| formula | symmetry | system | functional | remark | result |
|---|---|---|---|---|---|
| SiH₃Cl on Ru/Si-terminated RuSi(110) (CsCl type) with 13.4 O/nm² precoverage | - | surface cell area 0.97 nm² | optB88-vdW//rev-vdW-DF2 | the same calculation in rev-vdW-DF2 missed its lab check on clean surfaces; the surface itself rearranges; the layer rearranges into a lower form than its reference; it may split as it lands; an adsorbed state may be short-lived; the layer has a lower arrangement that the search missed; may include a further rebuilding of the surface; it binds differently on the clean surface | change in adsorption energy from the clean surface (positive if weaker) 1.06 eV |
| pristine m-ZrO₂(1̄11) | - | ordered monolayer of the carboxylic acid C12H24O2 (R-COOH → RCOO* + H*, R = undecyl, H* on a surface anion), 4.51 molecules/nm², 2 per cell | rev-vdW-DF2 | this kind of calculation missed its lab check | monolayer thickness (from the uncoated surface's top atom to the molecules', not counting H) 12.8 Å |
| zinc oxide | - | Ag_{Zn}-N_{O}, charge +3, spin 1/2, about Cs symmetry, nucleus: N with 1 O at 1.23 Å and 1 Ag at 2.04 Å, part of the defect and with the most spin | DFT-HSE06 | - | principal ¹⁴N hyperfine value (smallest in size) -4.55 MHz; principal ¹⁴N hyperfine value (middle in size) -30.9 MHz; principal ¹⁴N hyperfine value (largest in size) 90.3 MHz; core-polarization part of the isotropic ¹⁴N hyperfine coupling -46.9 MHz |
| In-Ga-Zn oxide (amorphous, 2:3:1 metal atomic ratio) | - | O atom (bonded to 1 Ga and 2 Zn; 2.87 Å from the defect) at an O vacancy (charge +2; the missing O was bonded to 2 In and 2 Zn; nearest metals In at 1.8 Å, Zn at 2.0 Å, Zn at 2.3 Å, In at 3.0 Å and Ga at 3.3 Å) | HSE06 on r2SCAN geometries | such values missed their lab check; a learned potential made the glass | quadrupole coupling C_Q of ¹⁷O 4.89 MHz |
| the reaction RhF6* + H* → RhF5* + HF* on Rh(111) precovered with 9.9 H per nm² | - | 1.01 nm² cell | harmonic transition-state theory on RPBE//rev-vdW-DF2 | the barrier may be too low, as DFT didn't follow the whole path; DFT didn't follow the whole path; may be too fast, as any rise to the separated fragments isn't counted | log10 of the forward rate constant in s⁻¹ (200 °C, per site at unit coverages) 5.7; log10 of the forward rate constant in s⁻¹ (300 °C, per site at unit coverages) 7.0; log10 of the forward rate constant in s⁻¹ (400 °C, per site at unit coverages) 8.0 |
| 2D α-In₂Se₃-like AlGaSeTe₂ with the bottom-to-top atomic sequence Te-Al-Se-Ga-Te | - | E(AbCaB) − E(polar, fourfold metal below), AbCaB with sixfold metals and centred middle anion on its own relaxed lattice | r2SCAN+rVV10 | not checked against measurements; the gap closes away from the polar form, so it's sensitive to the k-mesh; the polar form is unstable | energy relative to the polar form 377.51 meV per 5-atom cell |
| lithium tantalate | R3c | LiNbO₃ prototype, isotropic in-plane tensile strain in (0001), out-of-plane dimension relaxed | DFT-r2SCAN | the structure may change to another form before the highest stress; past the first instability in r2SCAN | volume change (at 23% biaxial strain) 39.8 %; volume change (at 23.5% biaxial strain) 40.4 %; volume change (at 24% biaxial strain) 40.4 % |
| bixbyite indium oxide | - | La_{In} defect, 24d Wyckoff site with 6 oxygen neighbors, average site–O distance 2.19 Å | r2SCAN with HSE06 band edges | a further charge may be stable | highest stable charge 1 e |
| In–O bond rupture upon HF₂⁻ attack on the In-silicate model compound In(OH)₂(H₂O)-OSi(OH)₃ in aqueous media | - | with 3 extra explicit water molecules and 1 M etchant, route where the new group first attaches to the metal | ωB97M-V/C-PCM//B3LYP-D4 | this method missed its lab check; the metal has fewer neighbors than in many solids, so may react far more easily than its film; the metal may hold too few waters; ωB97M-V's barriers on metals are below measured ones; forms with a further bridge, which can be much lower, were left out | Gibbs energy barrier at 25 °C (largest rise from the reactants or any minimum reached first) 31.4 kJ/mol; log10 of the Eyring rate per bond in s⁻¹ (25 °C, 1 mol/L of etchant) 7.3 |
| wurtzite GaN | P63mc | Li on Ga's site next to Sc on Ga's site, charge -2, atom: Li with 4 N at 2.01 to 2.05 Å, part of the defect | HSE06 ΔSCF on r2SCAN geometries | such values missed their lab check, which had only other elements | core-level Li 1s binding-energy shift (relative to Li on Ga's site at charge -2) 0.07 eV |
| zirconium nitride | Fm3̄m | added Cd atom, on a N site, having kicked out the N atom | DFT-r2SCAN | - | Bader charge of Cd -0.80 e; magnetic moment of Cd 0 μB; relaxation volume 28.8 Å³; shortest Cd-N distance 2.05 Å; shortest Cd-Zr distance 2.49 Å |
| V_N–F pair near the Si₃N₄/Al₀.₂₅Ga₀.₇₅N heterointerface on the polar faces | - | 1.2 Å into amorphous Si₃N₄ from interface 1 (metal-polar Al₀.₂₅Ga₀.₇₅N(0001)/Si₃N₄) | DFT-HSE06 | one site in one model; not checked against measurements | binding energy (positive if bound) relative to interstitial F 4.7 Å into the amorphous Si3N4 (Fermi level at the VBM of Al0.25Ga0.75N) 4.18 eV; binding energy (positive if bound) relative to interstitial F 4.7 Å into the amorphous Si3N4 (Fermi level at mid-gap of Al0.25Ga0.75N) 2.53 eV; binding energy (positive if bound) relative to interstitial F 4.7 Å into the amorphous Si3N4 (Fermi level at the CBM of Al0.25Ga0.75N) -0.08 eV |
| zirconium diboride | P6/mmm | migration of the oxygen interstitial, highest saddle point for diffusion in the (001) plane, O coordinated by 2 B | DFT-r2SCAN | rough, from a coarse k-mesh | relaxation volume 11.0 Å³ |
| a shorted capacitor of wurtzite Al0.67Sc0.33N (0001) between Ti-ended TiN(111) electrodes | - | 8 cation planes thick, ordered alloy with zigzag chains of the rarer cation, rock-salt TiN strained to fit the film, single domain, with 1/3 O added for each outermost cation at its top interface, at the top electrode | r2SCAN+rVV10 | this method missed its lab check; the electrode is strained by up to 5.6%; an interface reacted; sensitive to spin; carriers spilled into the film in r2SCAN+rVV10, so barriers and fields reflect a pinned band edge, not the interface; includes any change in the interface's bonding | change in the electron barrier on polarization switching (pointing away from the electrode minus toward it) -1.80 eV; effective screening length -0.067 Å |
| gas-phase formation of Al(NH₂)₃ and C₂H₆ from Al(C₂H₅)(NH₂)₂ and NH₃ by protonolysis | - | - | ωB97M-V//ωB97X-D3(BJ) | this method missed its lab check on activation energies | activation enthalpy at 298 K (from separated reactants, singlet path) 43.4 kJ/mol |
| monoclinic gallium oxide | - | Li_{Ga}-Zr_{Ga}, charge 0, spin 1/2, on the Ga site with 4 O at a mean 1.84 Å and the Ga site with 6 O at a mean 2.00 Å, about C1 symmetry, nucleus: Ga with 4 O at 1.81 to 1.89 Å, 1.89 Å from the atom with the most spin | r2SCAN on HSE06 geometries | the isotropic part lacks core polarization; in a test radical the isotropic part was over 25% off the all-electron value | isotropic ⁶⁹Ga hyperfine coupling a -82.6 MHz; axial ⁶⁹Ga hyperfine coupling b (A∥ = a + 2b) 1.48 MHz |
| gaseous V(NtBu)H3 | - | name: (tert-butylimido)trihydridovanadium | CCSD(T)//ωB97X-D3(BJ) | not checked against measurements; a large triples correction; lacks the spin-orbit correction | adiabatic ionization energy (the cation is rearranged) 7.00 eV |
| NH₂-treated Ga dangling bond (N3 back-bonded) near the SiO₂/GaN interface on the polar faces | - | in the GaN, 0.6 Å away from interface 1 with SiO₂, gallium face (0001) | TASK | one site in one model; shallow levels aren't counted; a lower structure may be missing; the passivant also bonds to other atoms; its depth differs with its charge | stable charge across the gap of GaN 0.00 e |
| In-Ga-Zn oxide (amorphous, 1:2:1 metal atomic ratio) | - | O atom (bonded to 1 In and 2 Ga; 3.71 Å from the defect) at an O vacancy holding one H (charge -1; as H on metal; the missing O was bonded to 1 In, 1 Ga and 1 Zn; nearest metals In at 1.6 Å, Zn at 1.9 Å, Ga at 2.1 Å, Ga at 3.1 Å and Ga at 3.3 Å) | DFT-r2SCAN | not checked against measurements; a learned potential made the glass; it may ionize in a larger cell; metals trap two of the electrons, and in HSE06 such forms are almost never as stable as charge +1; includes a lasting rearrangement of the glass; without the cell's charged background, about 0.2 eV higher per unit of positive charge; with the core hole its sign may differ | initial-state O 1s binding-energy shift (relative to its element's mean in the defect-free film) 0.24 eV; initial-state O 1s binding-energy shift (relative to the same atom without the defect) -0.04 eV |
| Ag_3 cluster on a 1T-SnS₂ monolayer | - | most favorable adsorption geometry found, cluster unreacted with the surface | r2SCAN+rVV10 | this method missed its lab check | binding energy per atom against isolated adatoms (positive if bound) 0.20 eV; energy to detach one atom as an isolated adatom 0.88 eV; energy per atom relative to the bulk metal 1.21 eV; binding energy per atom against free atoms (positive if bound) 1.96 eV |
| (CH₃)₃CNH* fragmentation step giving CH₃C(CH₃)NH* + CH₃* on a HfN(100) slab with an Hf/N mixed termination | - | - | harmonic transition-state theory on optB88-vdW//rev-vdW-DF2 | the same calculation in rev-vdW-DF2 missed its lab check on barriers | log10 of the forward rate constant in s⁻¹ (200 °C) -0.7; log10 of the forward rate constant in s⁻¹ (300 °C) 1.7; log10 of the forward rate constant in s⁻¹ (400 °C) 3.4; log10 of the backward rate constant in s⁻¹ (300 °C, per site at unit coverages) -1.6 |
| aluminum nitride | - | Ge_{Al}-Nᵢ, charge -1, spin 1/2, about Cs symmetry, nucleus: Ge with 4 N at 1.79 to 2.03 Å, part of the defect and with the most spin | DD-PBE0 on HSE06 geometries | this charge is never the stable one; the isotropic part lacks core polarization | isotropic ⁷³Ge hyperfine coupling a -400 MHz; axial ⁷³Ge hyperfine coupling b (A∥ = a + 2b) -13.9 MHz |
| titanium disilicide | Fddd | unsupported (010) film with a thickness of 0.62 nm, made, a < b < c, 9 atomic layers thick, both surfaces Si-terminated and cut 0.72 Å above the next Ti layer, ordered N adlayer of 4.9 atoms/nm² on the top surface, transport along [101̄] at 300 K | DFT-r2SCAN | not checked against measurements; partly reconstructed from the ideal cut | ballistic conductance per width 2.66 G₀/nm; ballistic conductance per cross-sectional area 0.334 ×10¹⁵ S/m²; ratio to the bulk's ballistic conductance per area 0.573; ratio to the bulk's conductivity (at the same constant relaxation time) 0.224; ratio to the clean film's ballistic conductance (along the same crystal direction) 0.718 |
| short-circuited SrIrO₃(001)/wurtzite GaN(0001)/SrIrO₃(001) capacitor with IrO₂-terminated electrodes | - | 8-cation-layer film, cubic perovskite SrIrO₃ coherently strained to the film, monodomain | r2SCAN+rVV10 | not checked against measurements | mean out-of-plane polar cation-anion offset in the bulk 0.64 Å |
| H-saturated Ge(111) (one H bonded to each top Ge atom) after 6.4 H per nm² has been adsorbed | - | 1.25 nm² surface cell | rev-vdW-DF2//r2SCAN+rVV10 | a rebuilt layer, which a real surface needn't reach; r2SCAN+rVV10 missed its lab check on level shifts | shift of the vacuum level from the unmodified surface (against the potential deep in the slab) -0.01 eV |
| silicon | - | Sb_{Si}-Fᵢ, overall spin moment 0 μB when the defect charge is +2, 1 μB when it is +1 | HISS | one charge is never the lowest (negative U); the pair isn't bound at some charges; such values missed their lab check | vertical photoionization energy (electron release from charge +1) 0.69 eV; vertical emission energy if radiative (hole capture at charge +1) 0.73 eV |
| non-crystalline In-Zn oxide of metal composition In:Zn = 1:5 | - | O atom (bonded to 1 In and 3 Zn; 3.56 Å from the defect) at an O vacancy holding one H (charge -1; as H on metal; the missing O was bonded to 1 In and 3 Zn; nearest metals Zn at 1.6 Å, Zn at 1.9 Å, In at 2.1 Å, Zn at 2.5 Å and Zn at 3.1 Å) | DFT-r2SCAN | not checked against measurements; a learned potential made the glass; it may ionize in a larger cell; metals trap two of the electrons, and in HSE06 such forms are almost never as stable as charge +1; without the cell's charged background, about 0.2 eV higher per unit of positive charge; with the core hole its sign may differ | initial-state O 1s binding-energy shift (relative to its element's mean in the defect-free film) 0.15 eV; initial-state O 1s binding-energy shift (relative to the same atom without the defect) -0.35 eV |
| IGZO | P2/m | Li_{Zn}-N_{O}, cation-ordered structure, O site coordinated by 2 Ga + 2 Zn, average distance 2.03 Å, total magnetic moment 0 μB for q = 0 and 1 μB for q = -1, metastable configuration for q = 0 | DD-r2SCAN | one charge is never the lowest (negative U); a lower electronic state was found | mass-weighted displacement ΔQ between the charge states (0/-1) 1.99 amu^½ Å; largest displacement of an atom between the charge states (0/-1) 0.10 Å |
| amorphous SiO₂ with a surface OH density of 4.1 nm⁻² | - | reaction (O)2SiH(NMe2)* + H2O → (O)2SiH(OH)* + HNMe2 (co-reactant's ligand exchange; following O-H* + SiH(NMe2)3 → O-SiH(NMe2)2* + HNMe2 and then O-H* + O-SiH(NMe2)2* → (O)2SiH(NMe2)* + HNMe2; the grafted Si is bonded to two O of the surface), 1.45 nm² supercell | r2SCAN+rVV10 | one patch of a glass that a learned potential made | highest occupied level of the slab (after the step, with any gaseous product gone, relative to vacuum) -8.51 eV; lowest unoccupied level of the slab (after the step, with any gaseous product gone, relative to vacuum) -2.05 eV; change in the cell's outward dipole (after the step, with any gaseous product gone, from the surface before the step) -0.41 e Å |
| gaseous AsMe2(NCO) | - | name: (isocyanato)dimethylarsine | binary-encounter-Bethe (BEB) theory on G0W0 levels//ωB97X-D3(BJ) | not checked against measurements | electron-impact ionization rate coefficient (Maxwellian electrons, kT = 2 eV) 3.4e-16 m³/s; electron-impact ionization rate coefficient (Maxwellian electrons, kT = 3 eV) 2.8e-15 m³/s; electron-impact ionization rate coefficient (Maxwellian electrons, kT = 5 eV) 1.8e-14 m³/s; electron-impact ionization rate coefficient (Maxwellian electrons, kT = 10 eV) 9.9e-14 m³/s |
| the reactant complex of the gas-phase abstraction Mo((CH3)3CN)2(N(CH3)2)2 + CH3 → Mo((CH3)3CN)2(CH3NCH2)(N(CH3)2) + CH4 | - | doublet | ωB97X-D3(BJ) | - | C-H distance (bond that the reaction breaks) 1.11 Å; C-H Mayer bond order (bond that the reaction breaks) 0.95; C-H distance (bond that the reaction forms) 3.13 Å; C-H Mayer bond order (bond that the reaction forms) 0.00 |
| zirconium disilicide | Cmcm | unsupported (110) film with a thickness of 0.84 nm, made, 14-layer slab, Si-terminated on both sides, outermost Si–Si interlayer spacing 0.37 Å before relaxation, transport along [001] at 300 K | RPBE on rescaled r2SCAN geometries | not checked against measurements | ballistic conductance per width (Fermi level shifted by -0.2 eV) 5.34 G₀/nm; ballistic conductance per width (Fermi level shifted by -0.1 eV) 4.20 G₀/nm; ballistic conductance per width (Fermi level shifted by +0.1 eV) 4.56 G₀/nm; ballistic conductance per width (Fermi level shifted by +0.2 eV) 3.94 G₀/nm |